HSE06 hybrid DFT run on Ga-on-Si substitution near the Si3N4/polar Al0.25Ga0.75N interfaces, 1.7 Å into the a-Si3N4 layer from interface 1 with the (0001) metal face of Al0.25Ga0.75N, bonded to 4 N (remark: one site in one model; the glass itself may hold the carrier; involves a charge at which the stack's own anions bond to each other; this method missed its lab check) finished: Et − Ev (+1/0), Al0.25Ga0.75N = 0.70 eV, CTL (+1/0) depth below the Al0.25Ga0.75N CBM = 3.02 eV, +1/0 trap level above the valence band edge of amorphous Si3N4 = 0.03 eV, EC − Et (+1/0, a-Si3N4) = 4.41 eV
r2SCAN meta-GGA run on O vacancy near the interface of SiO2 deposited on the polar faces of Al0.25Ga0.75N, 2.6 Å into the a-SiO2 layer from interface 1 with the (0001) metal face of Al0.25Ga0.75N, bonded to 2 Si (remark: one site in one model; a metastable level in HSE06; the same calculation in HSE06 missed its lab check) finished: Et − Ev (+2/+1), Al0.25Ga0.75N = 1.21 eV, Et − Ev (+1/0), Al0.25Ga0.75N = 0.41 eV
HISS run on V_N + 2H defect close to the Al2O3/Al0.25Ga0.75N(0001) interface, interface 1 (Al2O3 on Ga-polar Al0.25Ga0.75N(0001)), 1.5 Å into the Al0.25Ga0.75N (remark: one site in one model; the same calculation in HSE06 missed its lab check) finished: Et − Ev (+1/-1), Al0.25Ga0.75N = 3.56 eV